Calculated properties

crystal, system, method, remark, result
IrCl(CO)3 adsorbed on the Ir(111) surface precovered with 5.8 × 10^14 CH3/cm², surface cell area 1.03 nm², rev-vdW-DF2, this method missed its lab check on clean surfaces; an adsorbed state may be short-lived, adsorption energy (negative if bound) -2.29 eV
"O2 on hexagonal La2O3(0001) after fluorination, bearing 15.0 F per square nanometre", "non-dissociative adsorption, θ = 0.83 nm⁻²", rev-vdW-DF2//r2SCAN+rVV10, "not checked against measurements; one of several forms of this termination; the surface is metastable, as it has a lower form", adsorption energy (negative if bound) -0.12 eV
MoO2I2 adsorbed on the Mo(110) surface precovered with 3.6 × 10^14 C2H5/cm², surface cell area 1.12 nm², r2SCAN+rVV10//rev-vdW-DF2, the same calculation in rev-vdW-DF2 missed its lab check on clean surfaces, adsorption energy (negative if bound) -5.69 eV
RuCl2(CO)3 adsorbed on Al-terminated RuAl(100) precovered with 14.9 Al per nm², 1.61 nm² cell, RPBE//rev-vdW-DF2, the same calculation in rev-vdW-DF2 missed its lab check on clean surfaces; the surface itself rearranges; it may split as it lands; the layer is metastable, adsorption energy (negative if bound) -1.64 eV
"CO2 on hydroxylated β-phase Ga2O3(010), 5.8 terminal and 5.8 bridging OH per nm²", "non-dissociative adsorption, θ = 0.73 nm⁻²", ωB97M-V//r2SCAN+rVV10, not checked against measurements, adsorption energy (negative if bound) -0.40 eV
Al(CH3)3 coadsorbed with acac on Ru(0001) (acac preadsorbed at 2.5 nm⁻²), "1.59 nm² cell, acac: acetylacetonate", r2SCAN+rVV10//rev-vdW-DF2, the same calculation in rev-vdW-DF2 missed its lab check on clean surfaces; an adsorbed state may be short-lived, adsorption energy (negative if bound) -1.23 eV
Me3In on the clean (100) face of TiC, "non-dissociative adsorption, θ = 0.82 nm⁻²", rev-vdW-DF2, "the same calculation in r2SCAN+rVV10 missed its lab check; at best metastable, as a reacted form is lower in r2SCAN+rVV10", adsorption energy (negative if bound) -1.21 eV
"GaAs(110) with one OH on each top Ga and one H on each top As, with adsorbed NH2", "non-dissociative adsorption, θ = 0.74 nm⁻²", rev-vdW-DF2//r2SCAN+rVV10, "not checked against measurements; the surface is metastable, as it has a lower form; at best metastable, as a reacted form is lower in r2SCAN+rVV10; a bond of the surface opens", adsorption energy (negative if bound) -1.22 eV
SiH3N(CH3)2 adsorbed on Si-terminated NbSi2(10-12) precovered with 3.9 N(CH3)2 per nm², 1.53 nm² cell, rev-vdW-DF2, this method missed its lab check on clean surfaces; an adsorbed state may be short-lived, adsorption energy (negative if bound) -0.38 eV
Al(CH3)3 adsorbed on Al-terminated γ-TiAl(110) precovered with 17.5 Al per nm², surface cell area 1.37 nm², RPBE//rev-vdW-DF2, the same calculation in rev-vdW-DF2 missed its lab check on clean surfaces; an adsorbed state may be short-lived, adsorption energy (negative if bound) -0.08 eV; change in adsorption energy from the clean surface (positive if weaker) 0.07 eV
adsorbed Cl atom on the Si-terminated NiSi2(111) surface precovered with 6.1 I atoms/nm², surface cell area 1.15 nm², r2SCAN+rVV10//rev-vdW-DF2, the same calculation in rev-vdW-DF2 missed its lab check on clean surfaces, adsorption energy (negative if bound) -3.43 eV; change in adsorption energy from the clean surface (positive if weaker) 0.24 eV
N2H4 on unpassivated InP(110), "non-dissociative adsorption, θ = 0.68 nm⁻²", HSE06-D3//r2SCAN+rVV10, the same calculation in r2SCAN+rVV10 missed its lab check, adsorption energy (negative if bound) -1.36 eV
PH3 adsorbed on zinc-blende ZnS(110) bearing a 1:1 H2S:top-Zn layer in which one third of the H2S is dissociated into SH and H, "non-dissociative adsorption, θ = 0.82 nm⁻²", ωB97M-V//r2SCAN+rVV10, not checked against measurements, adsorption energy (negative if bound) -0.35 eV
W(NtBu)2(NMe2)2 adsorbed on amorphous Al2O3 with 7.2 F per nm², "non-dissociative adsorption, θ = 0.45 nm⁻²", RPBE-D3//r2SCAN+rVV10, "not checked against measurements; one small patch, and a learned potential made the glass; the surface is metastable, as it has a lower form", adsorption energy (negative if bound) -1.99 eV
NO on Si/Ti-terminated Ti5Si3(0001), -, RPBE//rev-vdW-DF2, the same calculation in rev-vdW-DF2 missed its lab check; the program warned about an electronic state, "adsorption energy (negative if bound) -3.68 eV; formation energy (against NH3(g), H2O(g) and H2(g)) 0.41 eV"
CH3CH2CH2CH3* on Al-terminated Ni2Al3(10-11), -, RPBE//rev-vdW-DF2, the same calculation in rev-vdW-DF2 missed its lab check, adsorption energy (negative if bound) 0.17 eV; formation energy (against CH4(g) and H2(g)) 2.56 eV